DFT results

Formula	Symmetry	System	Method	Cohesive energy per atom [eV atom⁻¹]	experiment
B2 NiAl	Pm-3m	-	r2SCAN+rVV10	5.00	-
LiMgVO$_{4}$	Cmcm, No. 63	-	r2SCAN+rVV10	5.59	-
Na$_{2}$SO$_{3}$	P$\bar{3}$, No. 147	with r2SCAN cell and atomic positions	RPA	3.86	cohesive energy = 2364 kJ/mol, or 4.0835 eV per atom (298 K)
δ-AlO(OH)	Pmn2$_{1}$, No. 31	-	r2SCAN+rVV10	5.47	-